First-principles data

## AgCuIn2Te4 [I-4]
r²SCAN results
cell volume per atom: 32 Å³/atom

## tetragonal Be2Hg2ZnS5 [I-4m2]
DD-PBE0 results
calculated energy band gap: 2.1 eV

## Sr2LaTaO6 [R-3], on the lattice of Ca2LaTaO6
CAM-B3LYP results
remark: without LO-TO splitting
highest Γ-point phonon frequency: 843 cm-1

## rhombohedral Ba2AgO2I [R-3m]
optPBE-vdW results
remark: doubtful
electron effective mass m*: 0.59 mₑ

## Al2InGaPSb3 [Amm2]
HISS+SOC results
remark: doubtful: so small a gap may close between the k-points
calculated energy band gap: 0.1 eV

## Hf2ZrN [Cmmm]
HSE06 results
remark: without LO-TO splitting
highest Γ-point phonon frequency: 633 cm-1

## trigonal RuIrNiAl3 [P3m1]
BLYP results
enthalpy of formation: -0.8 eV per atom

## trigonal CsRb2I3 [P-3m1]
N12 results
Debye temperature from elastic constants: 100.1 K